First-principles data

| compound | system | method | remark | result |
|---|---|---|---|---|
| the gas-phase addition OsO4 + GeH4 → OsO2(GeH3O)(OH) | - | transition-state theory with Eckart tunneling on ωB97M-V//ωB97X-D3(BJ) | not checked against measurements; may be far slower at low pressure | log10 of the per-collision reaction probability at 100 °C in the high-pressure limit -12.6; log10 of the per-collision reaction probability at 200 °C in the high-pressure limit -10.6; log10 of the per-collision reaction probability at 300 °C in the high-pressure limit -9.3; log10 of the per-collision reaction probability at 400 °C in the high-pressure limit -8.3 |
| gas-phase addition Mo((CH3)3CN)2Cl2 + SiH2Cl2 → Mo(SiH2ClNC(CH3)3)((CH3)3CN)Cl3 | - | transition-state theory with Eckart tunneling on ωB97M-V//ωB97X-D3(BJ) | not checked against measurements; part of the path wasn't followed, so the barrier may be higher; may be far slower at low pressure | log10 of the per-collision reaction probability at 100 °C in the high-pressure limit -16.3; log10 of the per-collision reaction probability at 200 °C in the high-pressure limit -14.4; log10 of the per-collision reaction probability at 300 °C in the high-pressure limit -13.1; log10 of the per-collision reaction probability at 400 °C in the high-pressure limit -12.2 |
| gas-phase ligand-exchange reaction In(CH3)3 + SiCl(CH3)3 → In(CH3)2Cl + Si(CH3)4 | - | transition-state theory with Eckart tunneling on ωB97M-V//ωB97X-D3(BJ) | not checked against measurements | log10 of the per-collision reaction probability at 100 °C in the high-pressure limit -24.1; log10 of the per-collision reaction probability at 200 °C in the high-pressure limit -20.4; log10 of the per-collision reaction probability at 300 °C in the high-pressure limit -17.9; log10 of the per-collision reaction probability at 400 °C in the high-pressure limit -16.2 |
| gas-phase reaction MoO2Br2 + SiCl(OSiH3)3 → MoO(OSi(OSiH3)3)Br2Cl | second reactant: a molecular model of a chloride; surface modeled: silica | transition-state theory with Eckart tunneling on ωB97M-V//ωB97X-D3(BJ) | not checked against measurements; another of the model's groups binds in the highest saddle, which may lie too low | log10 of the per-collision reaction probability at 100 °C in the high-pressure limit -19.5; log10 of the per-collision reaction probability at 200 °C in the high-pressure limit -17.1; log10 of the per-collision reaction probability at 300 °C in the high-pressure limit -15.4; log10 of the per-collision reaction probability at 400 °C in the high-pressure limit -14.3 |
| gas-phase ligand-exchange reaction RhF6 + TiCl4 → RhClF5 + TiCl3F | - | transition-state theory with Eckart tunneling on ωB97M-V//ωB97X-D3(BJ) | not checked against measurements; in ωB97M-V at 300 °C it's limited by collisions, so only an upper bound; overstated, as the saddle lies below the reactants; the pair may be trapped as a complex | log10 of the per-collision reaction probability at 100 °C in the high-pressure limit 0.0; log10 of the per-collision reaction probability at 200 °C in the high-pressure limit 0.0; log10 of the per-collision reaction probability at 300 °C in the high-pressure limit 0.0; log10 of the per-collision reaction probability at 400 °C in the high-pressure limit 0.0 |
| gas-phase ligand-exchange reaction MoI4 + SiCl4 → MoClI3 + SiCl3I | - | transition-state theory with Eckart tunneling on ωB97M-V//ωB97X-D3(BJ) | not checked against measurements | log10 of the per-collision reaction probability at 100 °C in the high-pressure limit -20.6; log10 of the per-collision reaction probability at 200 °C in the high-pressure limit -17.4; log10 of the per-collision reaction probability at 300 °C in the high-pressure limit -15.3; log10 of the per-collision reaction probability at 400 °C in the high-pressure limit -13.8 |
| gas-phase proton-transfer reaction Ti(CH3)Cl3 + HI → Ti(CH3)Cl2I + HCl | - | transition-state theory with Eckart tunneling on ωB97M-V//ωB97X-D3(BJ) | this method missed its lab check on rates | log10 of the per-collision reaction probability at 100 °C in the high-pressure limit -12.7; log10 of the per-collision reaction probability at 200 °C in the high-pressure limit -10.8; log10 of the per-collision reaction probability at 300 °C in the high-pressure limit -9.5; log10 of the per-collision reaction probability at 400 °C in the high-pressure limit -8.5 |
| gas-phase ligand-exchange reaction SiF4 + BBr3 → SiBrF3 + BBr2F | - | transition-state theory with Eckart tunneling on ωB97M-V//ωB97X-D3(BJ) | not checked against measurements | log10 of the per-collision reaction probability at 100 °C in the high-pressure limit -20.2; log10 of the per-collision reaction probability at 200 °C in the high-pressure limit -17.0; log10 of the per-collision reaction probability at 300 °C in the high-pressure limit -14.8; log10 of the per-collision reaction probability at 400 °C in the high-pressure limit -13.3 |
| the gas-phase protolysis SiCl(CH3)3 + CH3SH → SiCl(CH3)2(SCH3) + CH4 | - | transition-state theory with Eckart tunneling on ωB97M-V//ωB97X-D3(BJ) | this method missed its lab check on rates | log10 of the per-collision reaction probability at 100 °C in the high-pressure limit -35.5; log10 of the per-collision reaction probability at 200 °C in the high-pressure limit -29.2; log10 of the per-collision reaction probability at 300 °C in the high-pressure limit -25.0; log10 of the per-collision reaction probability at 400 °C in the high-pressure limit -22.1 |
| gas-phase reaction CH3CH2OH + SiCl(OSiH3)3 → HCl + Si(OSiH3)3(OCH2CH3) | second reactant: a molecular model of a chloride; surface modeled: silica | transition-state theory with Eckart tunneling on ωB97M-V//ωB97X-D3(BJ) | not checked against measurements | log10 of the per-collision reaction probability at 100 °C in the high-pressure limit -13.8; log10 of the per-collision reaction probability at 200 °C in the high-pressure limit -12.4; log10 of the per-collision reaction probability at 300 °C in the high-pressure limit -11.4; log10 of the per-collision reaction probability at 400 °C in the high-pressure limit -10.7 |
| gas-phase proton-transfer reaction SiH(CH3)3 + CH3SH → SiH(CH3)2(SCH3) + CH4 | - | transition-state theory with Eckart tunneling on ωB97M-V//ωB97X-D3(BJ) | this method missed its lab check on rates | log10 of the per-collision reaction probability at 100 °C in the high-pressure limit -35.5; log10 of the per-collision reaction probability at 200 °C in the high-pressure limit -29.1; log10 of the per-collision reaction probability at 300 °C in the high-pressure limit -24.9; log10 of the per-collision reaction probability at 400 °C in the high-pressure limit -21.9 |
| gas-phase protolysis Sc(MeCp)3 + CH3OH → Sc(CH3O)(MeCp)2 + MeCpH | MeCpH: 1-methylcyclopentadiene | transition-state theory with Eckart tunneling on ωB97M-V//ωB97X-D3(BJ) | this method missed its lab check on rates; overstated, as the saddle lies below the reactants | log10 of the per-collision reaction probability at 100 °C in the high-pressure limit -1.9; log10 of the per-collision reaction probability at 200 °C in the high-pressure limit -2.7; log10 of the per-collision reaction probability at 300 °C in the high-pressure limit -3.1; log10 of the per-collision reaction probability at 400 °C in the high-pressure limit -3.4 |
| gas-phase ligand exchange Hf(N(CH3)2)3Cp + AlH3 → HfH(N(CH3)2)3 + AlH2Cp | - | transition-state theory with Eckart tunneling on ωB97M-V//ωB97X-D3(BJ) | not checked against measurements; in ωB97M-V at 300 °C it's limited by the products' separation, so only an upper bound; overstated, as the saddle lies below the reactants; the pair may be trapped as a complex | log10 of the per-collision reaction probability at 100 °C in the high-pressure limit -10.5; log10 of the per-collision reaction probability at 200 °C in the high-pressure limit -7.9; log10 of the per-collision reaction probability at 300 °C in the high-pressure limit -6.2; log10 of the per-collision reaction probability at 400 °C in the high-pressure limit -5.1 |
| gas-phase proton-transfer reaction SiBr2I2 + HI → SiBrI3 + HBr | - | transition-state theory with Eckart tunneling on ωB97M-V//ωB97X-D3(BJ) | this method missed its lab check on rates | log10 of the per-collision reaction probability at 100 °C in the high-pressure limit -29.1; log10 of the per-collision reaction probability at 200 °C in the high-pressure limit -23.8; log10 of the per-collision reaction probability at 300 °C in the high-pressure limit -20.3; log10 of the per-collision reaction probability at 400 °C in the high-pressure limit -17.9 |
| the gas-phase abstraction Al(C2H5)3 + H → Al(C2H4)(C2H5)2 + H2 | - | transition-state theory with Eckart tunneling on ωB97M-V//ωB97X-D3(BJ) | - | log10 of the per-collision reaction probability at 100 °C in the high-pressure limit -4.1; log10 of the per-collision reaction probability at 200 °C in the high-pressure limit -3.8; log10 of the per-collision reaction probability at 300 °C in the high-pressure limit -3.6; log10 of the per-collision reaction probability at 400 °C in the high-pressure limit -3.4 |
| OsO4 + N2H4 → OsO3(NH2NH)(OH) (addition, gas phase) | - | transition-state theory with Eckart tunneling on ωB97M-V//ωB97X-D3(BJ) | not checked against measurements; part of the path wasn't followed, so the barrier may be higher; may be far slower at low pressure | log10 of the per-collision reaction probability at 100 °C in the high-pressure limit -19.3; log10 of the per-collision reaction probability at 200 °C in the high-pressure limit -16.2; log10 of the per-collision reaction probability at 300 °C in the high-pressure limit -14.1; log10 of the per-collision reaction probability at 400 °C in the high-pressure limit -12.7 |
| ligand exchange Sn(N(CH3)2)4 + BH3 → SnH(N(CH3)2)3 + BH2N(CH3)2 in the gas phase | - | transition-state theory with Eckart tunneling on ωB97M-V//ωB97X-D3(BJ) | not checked against measurements; in ωB97M-V at 300 °C it's limited by collisions, so only an upper bound; overstated, as the saddle lies below the reactants | log10 of the per-collision reaction probability at 100 °C in the high-pressure limit 0.0; log10 of the per-collision reaction probability at 200 °C in the high-pressure limit 0.0; log10 of the per-collision reaction probability at 300 °C in the high-pressure limit 0.0; log10 of the per-collision reaction probability at 400 °C in the high-pressure limit 0.0 |
| the gas-phase protolysis WCl4F2 + HF → WCl3F3 + HCl | - | transition-state theory with Eckart tunneling on ωB97M-V//ωB97X-D3(BJ) | this method missed its lab check on rates | log10 of the per-collision reaction probability at 100 °C in the high-pressure limit -12.6; log10 of the per-collision reaction probability at 200 °C in the high-pressure limit -10.8; log10 of the per-collision reaction probability at 300 °C in the high-pressure limit -9.6; log10 of the per-collision reaction probability at 400 °C in the high-pressure limit -8.7 |
| gas-phase reaction Hf(CH3)2Cp2 + Si(OH)3(Si(OH)3) → Hf(Si(OH)3)(CH3)2Cp + Si(OH)3(cyclo[CHCHCHCHCH]) | second reactant: a molecular model of an oxygen vacancy, which is an Si-Si bond; surface modeled: silica | transition-state theory with Eckart tunneling on ωB97M-V//ωB97X-D3(BJ) | not checked against measurements; another of the model's groups binds in the highest saddle, which may lie too low; part of the path wasn't followed, so the barrier may be higher; a far lower saddle may exist | log10 of the per-collision reaction probability at 100 °C in the high-pressure limit -25.9; log10 of the per-collision reaction probability at 200 °C in the high-pressure limit -22.2; log10 of the per-collision reaction probability at 300 °C in the high-pressure limit -19.7; log10 of the per-collision reaction probability at 400 °C in the high-pressure limit -18.0 |
| bimolecular oxidative-addition reaction between NiCl2(g) and CH4(g) producing NiH(CH3)Cl2(g) | - | transition-state theory with Eckart tunneling on ωB97M-V//ωB97X-D3(BJ) | this method missed its lab check on rates; needs a change of spin, so may be far slower; may be far slower at low pressure; a path in another spin may be far faster | log10 of the per-collision reaction probability at 100 °C for the triplet pathway in the high-pressure limit -40.8; log10 of the per-collision reaction probability at 200 °C for the triplet pathway in the high-pressure limit -32.3; log10 of the per-collision reaction probability at 300 °C for the triplet pathway in the high-pressure limit -26.8; log10 of the per-collision reaction probability at 400 °C for the triplet pathway in the high-pressure limit -22.8 |
| gas-phase protolytic ligand exchange between IrCl3 and (CH3)3CNH2 forming Ir((CH3)3CNH)Cl2 and HCl | - | transition-state theory with Eckart tunneling on ωB97M-V//ωB97X-D3(BJ) | this method missed its lab check on rates; needs a change of spin, so may be far slower; overstated, as the saddle lies below the reactants; the pair may be trapped as a complex; strong spin-orbit coupling is left out | log10 of the per-collision reaction probability at 100 °C for the triplet pathway in the high-pressure limit -3.7; log10 of the per-collision reaction probability at 200 °C for the triplet pathway in the high-pressure limit -4.2; log10 of the per-collision reaction probability at 300 °C for the triplet pathway in the high-pressure limit -4.4; log10 of the per-collision reaction probability at 400 °C for the triplet pathway in the high-pressure limit -4.6 |
| gas-phase ligand exchange Co(Me-amd)2 + BH3 → CoH(Me-amd) + BH2N(C(CH3)(NCH3))(CH3) | Me-amd: N,N'-dimethylacetamidinate | transition-state theory with Eckart tunneling on ωB97M-V//ωB97X-D3(BJ) | not checked against measurements; in ωB97M-V at 300 °C it's limited by collisions, so only an upper bound; a far lower saddle may exist; overstated, as the saddle lies below the reactants; the pair may be trapped as a complex; a second search found a slower path, over a saddle | log10 of the per-collision reaction probability at 100 °C in the high-pressure limit 0.0; log10 of the per-collision reaction probability at 200 °C in the high-pressure limit 0.0; log10 of the per-collision reaction probability at 300 °C in the high-pressure limit 0.0; log10 of the per-collision reaction probability at 400 °C in the high-pressure limit 0.0 |
| gas-phase reaction MoH2Cp2 + Si(NH2)(OSiH3)3 → MoH2(NH2)Cp + Si(OSiH3)3(cyclo[CHCHCHCHCH]) | second reactant: a molecular model of an amino group on oxide; surface modeled: silicon oxynitride | transition-state theory with Eckart tunneling on ωB97M-V//ωB97X-D3(BJ) | not checked against measurements; another of the model's groups binds in the highest saddle, which may lie too low; part of the path wasn't followed, so the barrier may be higher | log10 of the per-collision reaction probability at 100 °C in the high-pressure limit -41.3; log10 of the per-collision reaction probability at 200 °C in the high-pressure limit -34.4; log10 of the per-collision reaction probability at 300 °C in the high-pressure limit -29.9; log10 of the per-collision reaction probability at 400 °C in the high-pressure limit -26.7 |
| gas-phase ligand exchange TiHCpCl2 + SiH4 → TiH2CpCl + SiH3Cl | - | transition-state theory with Eckart tunneling on ωB97M-V//ωB97X-D3(BJ) | not checked against measurements | log10 of the per-collision reaction probability at 100 °C in the high-pressure limit -17.6; log10 of the per-collision reaction probability at 200 °C in the high-pressure limit -14.9; log10 of the per-collision reaction probability at 300 °C in the high-pressure limit -13.1; log10 of the per-collision reaction probability at 400 °C in the high-pressure limit -11.8 |
| gas-phase proton-transfer reaction Ga(CH3)3 + PH3 → Ga(CH3)2(PH2) + CH4 | - | transition-state theory with Eckart tunneling on ωB97M-V//ωB97X-D3(BJ) | this method missed its lab check on rates | log10 of the per-collision reaction probability at 100 °C in the high-pressure limit -20.2; log10 of the per-collision reaction probability at 200 °C in the high-pressure limit -16.8; log10 of the per-collision reaction probability at 300 °C in the high-pressure limit -14.6; log10 of the per-collision reaction probability at 400 °C in the high-pressure limit -13.0 |